Q: What does r2SCAN+rVV10 give for aluminum-doped tetragonal ZrO₂ (space group P42/nmc) with Al on 6.25% of its cation sites and compensating vacancies on 1.56% of its O sites (clamped to the polar phase's (111) plane at -3% biaxial strain, in its own lowest orientation, one quasi-random Zr30Al2O63 cell) (remark: the tetragonal cell is distorted, and is tetragonal only on average)?
A: The average dynamical charge of Al, Born (transverse) is 3.32 e, the average dynamical charge of Zr, Born (transverse) is 5.31 e and the average dynamical charge of O, Born (transverse) is -2.63 e.

Q: What does r2SCAN+rVV10 give for AlN (wurtzite), Mg content 4.17% and Ta content 2.08% of cation sites (stress-free, one quasi-random Al45Mg2TaN48 cell)?
A: The average Z*_Born(Al) for directions perpendicular to c is 2.55 e, the mean c-axis Born effective charge of Al is 2.70 e, the average Z*_Born(Mg) for directions perpendicular to c is 1.82 e, the mean c-axis Born effective charge of Mg is 1.95 e, the average Z*_Born(Ta) for directions perpendicular to c is 3.65 e and the mean c-axis Born effective charge of Ta is 4.35 e.

Q: What does r2SCAN+rVV10 give for Hf₀.₅Zr₀.₅O₂:Al,Ce (P21/c monoclinic), Al on 6.25% and Ce on 3.12% of cation sites, compensating vacancies on 1.56% of O sites (stress-free, one quasi-random Zr15Hf14Al2CeO63 cell)?
A: The average dynamical charge of Al, Born (transverse) is 3.39 e, the average dynamical charge of Hf, Born (transverse) is 5.15 e, the average dynamical charge of Zr, Born (transverse) is 5.23 e, the average dynamical charge of Ce, Born (transverse) is 5.48 e and the average dynamical charge of O, Born (transverse) is -2.58 e.

Task: estimate the r2SCAN+rVV10 result for AlN (wurtzite), Zn content 12.5% and Si content 12.5% of cation sites (stress-free, one quasi-random Al36Zn6Si6N48 cell).
Answer: average Z*_Born(Al) for directions perpendicular to c 2.58 e, mean c-axis Born effective charge of Al 2.72 e, average Z*_Born(Si) for directions perpendicular to c 3.11 e, mean c-axis Born effective charge of Si 3.24 e, average Z*_Born(Zn) for directions perpendicular to c 1.76 e and mean c-axis Born effective charge of Zn 1.92 e

Q: What does r2SCAN+rVV10 give for wurtzite AlN with Ca on 16.7% of the cation sites and Si on 16.7% of the cation sites (stress-free, one quasi-random Al32Ca8Si8N48 cell)?
A: The average Z*_Born(Al) for directions perpendicular to c is 2.59 e, the mean c-axis Born effective charge of Al is 2.70 e, the average Z*_Born(Ca) for directions perpendicular to c is 2.19 e, the mean c-axis Born effective charge of Ca is 2.21 e, the average Z*_Born(Si) for directions perpendicular to c is 3.10 e and the mean c-axis Born effective charge of Si is 3.16 e.

Task: estimate the r2SCAN+rVV10 result for the P21/c monoclinic phase of HfO₂ with Al dopants at 12.5% of cation sites and charge-neutralizing O vacancies at 3.12% of sites (clamped to the polar phase's (001) plane at 0% biaxial strain, in its own lowest orientation, one quasi-random Hf28Al4O62 cell).
Answer: average dynamical charge of Al, Born (transverse) 3.38 e, average dynamical charge of Hf, Born (transverse) 5.02 e and average dynamical charge of O, Born (transverse) -2.49 e

Q: What does r2SCAN+rVV10 give for Pca2_1 HfO₂:(Al,Ti) with 12.5% Al and 6.25% Ti on the cation sublattice and 3.12% charge-compensating V_O on the O sublattice (stress-free, one quasi-random Hf26Al4Ti2O62 cell) (remark: the polar phase is strongly distorted)?
A: The average dynamical charge of Al, Born (transverse) is 3.34 e, the average dynamical charge of Hf, Born (transverse) is 5.13 e, the average dynamical charge of Ti, Born (transverse) is 5.10 e and the average dynamical charge of O, Born (transverse) is -2.53 e.

Q: What does r2SCAN+rVV10 give for hexagonal wurtzite AlN with 4.17% anion-site As doping (stress-free, Al48N46As2 cell)?
A: The average Z*_Born(Al) for directions perpendicular to c is 2.55 e, the mean c-axis Born effective charge of Al is 2.72 e, the average Z*_Born(N) for directions perpendicular to c is -2.59 e, the mean c-axis Born effective charge of N is -2.74 e, the average Z*_Born(As) for directions perpendicular to c is -1.45 e and the mean c-axis Born effective charge of As is -2.28 e.

Q: What does r2SCAN+rVV10 give for polar Pca2₁ HfO₂ containing Al on 6.25% of cation sites together with compensating O-site vacancies on 1.56% of O sites (stress-free, one quasi-random Hf30Al2O63 cell)?
A: The average dynamical charge of Al, Born (transverse) is 3.35 e, the average dynamical charge of Hf, Born (transverse) is 5.15 e and the average dynamical charge of O, Born (transverse) is -2.56 e.

Task: estimate the r2SCAN+rVV10 result for Al/Ta co-doped tetragonal Hf₀.₅Zr₀.₅O₂ (P42/nmc) with 6.25% Al and 6.25% Ta on the cation sites (clamped to the polar phase's (001) plane at +2% biaxial strain, in its own lowest orientation, one quasi-random Hf14Zr14Al2Ta2O64 cell) (remark: the tetragonal cell is distorted, and is tetragonal only on average).
Answer: average dynamical charge of Al, Born (transverse) 3.25 e, average dynamical charge of Hf, Born (transverse) 5.18 e, average dynamical charge of Zr, Born (transverse) 5.25 e, average dynamical charge of Ta, Born (transverse) 6.02 e and average dynamical charge of O, Born (transverse) -2.57 e

Task: estimate the r2SCAN+rVV10 result for monoclinic (P21/c) HfO2 with Al on 6.25% of the cation sites and compensating vacancies on 1.56% of the O sites (clamped to the polar phase's (001) plane at +2% biaxial strain, in its own lowest orientation, one quasi-random Hf30Al2O63 cell).
Answer: average dynamical charge of Al, Born (transverse) 3.31 e, average dynamical charge of Hf, Born (transverse) 5.08 e and average dynamical charge of O, Born (transverse) -2.52 e

Task: estimate the r2SCAN+rVV10 result for Hf₀.₅Zr₀.₅O₂:Al,F (P21/c monoclinic) with 12.5% cation-site Al and 6.25% anion-site F (stress-free, one quasi-random Hf14Zr14Al4O60F4 cell).
Answer: average dynamical charge of Al, Born (transverse) 3.35 e, average dynamical charge of Hf, Born (transverse) 5.10 e, average dynamical charge of Zr, Born (transverse) 5.13 e, average dynamical charge of O, Born (transverse) -2.51 e and average dynamical charge of F, Born (transverse) -1.47 e

Task: estimate the r2SCAN+rVV10 result for AlN (wurtzite), Ga content 8.33% and Gd content 8.33% of cation sites (stress-free, one quasi-random Al40Ga4Gd4N48 cell).
Answer: average Z*_Born(Al) for directions perpendicular to c 2.57 e, mean c-axis Born effective charge of Al 2.71 e, average Z*_Born(Ga) for directions perpendicular to c 2.60 e, mean c-axis Born effective charge of Ga 2.74 e, average Z*_Born(Gd) for directions perpendicular to c 3.17 e and mean c-axis Born effective charge of Gd 3.26 e

Task: estimate the r2SCAN+rVV10 result for polar Pca2₁ Hf₀.₅Zr₀.₅O₂ containing Al on 6.25% of cation sites together with compensating O-site vacancies on 1.56% of O sites ((111) film at -2% biaxial strain, one quasi-random Hf15Zr15Al2O63 cell) (remark: the polar phase is strongly distorted).
Answer: average dynamical charge of Al, Born (transverse) 3.31 e, average dynamical charge of Hf, Born (transverse) 5.20 e, average dynamical charge of Zr, Born (transverse) 5.27 e and average dynamical charge of O, Born (transverse) -2.60 e

Task: estimate the r2SCAN+rVV10 result for Al/Ta co-doped tetragonal ZrO₂ (P42/nmc) with 6.25% Al and 6.25% Ta on the cation sites (clamped to the polar phase's (001) plane at -2% biaxial strain, in its own lowest orientation, one quasi-random Zr28Al2Ta2O64 cell) (remark: the tetragonal cell is distorted, and is tetragonal only on average).
Answer: average dynamical charge of Al, Born (transverse) 3.26 e, average dynamical charge of Zr, Born (transverse) 5.41 e, average dynamical charge of Ta, Born (transverse) 6.34 e and average dynamical charge of O, Born (transverse) -2.67 e

Task: estimate the r2SCAN+rVV10 result for AlN (wurtzite), Zn content 6.25% and W content 2.08% of cation sites (stress-free, one quasi-random Al44Zn3WN48 cell).
Answer: average Z*_Born(Al) for directions perpendicular to c 2.57 e, mean c-axis Born effective charge of Al 2.72 e, average Z*_Born(Zn) for directions perpendicular to c 1.77 e, mean c-axis Born effective charge of Zn 1.87 e, average Z*_Born(W) for directions perpendicular to c 3.37 e and mean c-axis Born effective charge of W 4.59 e

Task: estimate the r2SCAN+rVV10 result for AlN (wurtzite), Li content 2.08% and Ti content 4.17% of cation sites (stress-free, one quasi-random Al45Ti2LiN48 cell).
Answer: average Z*_Born(Al) for directions perpendicular to c 2.56 e, mean c-axis Born effective charge of Al 2.72 e, average Z*_Born(Ti) for directions perpendicular to c 3.25 e, mean c-axis Born effective charge of Ti 3.67 e, average Z*_Born(Li) for directions perpendicular to c 0.90 e and mean c-axis Born effective charge of Li 0.98 e

Q: What does r2SCAN+rVV10 give for wurtzite Al0.75Sc0.25N with Ga on 16.7% of the cation sites ((0001) film at -1% biaxial strain, one quasi-random Al28Sc12Ga8N48 cell)?
A: The average Z*_Born(Al) for directions perpendicular to c is 2.61 e, the mean c-axis Born effective charge of Al is 2.71 e, the average Z*_Born(Ga) for directions perpendicular to c is 2.63 e, the mean c-axis Born effective charge of Ga is 2.77 e, the average Z*_Born(Sc) for directions perpendicular to c is 3.01 e and the mean c-axis Born effective charge of Sc is 3.22 e.

Q: What does r2SCAN+rVV10 give for wurtzite AlN with Mg on 16.7% of the cation sites and Ta on 8.33% of the cation sites ((0001) film at +2% biaxial strain, one quasi-random Al36Mg8Ta4N48 cell)?
A: The average Z*_Born(Al) for directions perpendicular to c is 2.61 e, the mean c-axis Born effective charge of Al is 2.76 e, the average Z*_Born(Mg) for directions perpendicular to c is 1.82 e, the mean c-axis Born effective charge of Mg is 2.05 e, the average Z*_Born(Ta) for directions perpendicular to c is 3.63 e and the mean c-axis Born effective charge of Ta is 4.40 e.

Q: What does r2SCAN+rVV10 give for wurtzite Al0.67Sc0.33N with B on 16.7% of the cation sites ((0001) film at +3% biaxial strain, one quasi-random Al24Sc16B8N48 cell)?
A: The average Z*_Born(Al) for directions perpendicular to c is 2.66 e, the mean c-axis Born effective charge of Al is 2.86 e, the average Z*_Born(Sc) for directions perpendicular to c is 3.15 e, the mean c-axis Born effective charge of Sc is 3.54 e, the average Z*_Born(B) for directions perpendicular to c is 2.43 e and the mean c-axis Born effective charge of B is 2.32 e.

Q: What does r2SCAN+rVV10 give for Be,O-codoped wurtzite Al₀.₆₇Sc₀.₃₃N with 2.08% of the cation sites occupied by Be and 2.08% of the anion sites by O (stress-free, one quasi-random Al31Sc16BeN47O cell)?
A: The average Z*_Born(Al) for directions perpendicular to c is 2.63 e, the mean c-axis Born effective charge of Al is 2.76 e, the average Z*_Born(Sc) for directions perpendicular to c is 3.01 e, the mean c-axis Born effective charge of Sc is 3.27 e, the average Z*_Born(Be) for directions perpendicular to c is 1.74 e and the mean c-axis Born effective charge of Be is 1.89 e.

Task: estimate the r2SCAN+rVV10 result for AlN (wurtzite), Be content 25% and Si content 25% of cation sites (stress-free, one quasi-random Al24Be12Si12N48 cell).
Answer: average Z*_Born(Al) for directions perpendicular to c 2.58 e, mean c-axis Born effective charge of Al 2.74 e, average Z*_Born(Be) for directions perpendicular to c 1.79 e, mean c-axis Born effective charge of Be 1.85 e, average Z*_Born(Si) for directions perpendicular to c 3.08 e and mean c-axis Born effective charge of Si 3.24 e

Q: What does r2SCAN+rVV10 give for wurtzite Al0.75Sc0.25N with La on 8.33% of the cation sites (stress-free, one quasi-random Al32Sc12La4N48 cell)?
A: The average Z*_Born(Al) for directions perpendicular to c is 2.64 e, the mean c-axis Born effective charge of Al is 2.75 e, the average Z*_Born(La) for directions perpendicular to c is 3.81 e, the mean c-axis Born effective charge of La is 3.82 e, the average Z*_Born(Sc) for directions perpendicular to c is 3.07 e and the mean c-axis Born effective charge of Sc is 3.33 e.

Task: estimate the r2SCAN+rVV10 result for wurtzite Al₀.₆₇Sc₀.₃₃N with 6.25% Ca on the cation sublattice compensated by V_N on 2.08% of N sites (stress-free, one quasi-random Al29Sc16Ca3N47 cell).
Answer: average Z*_Born(Al) for directions perpendicular to c 2.63 e, mean c-axis Born effective charge of Al 2.75 e, average Z*_Born(Sc) for directions perpendicular to c 2.97 e, mean c-axis Born effective charge of Sc 3.21 e, average Z*_Born(Ca) for directions perpendicular to c 2.27 e and mean c-axis Born effective charge of Ca 2.26 e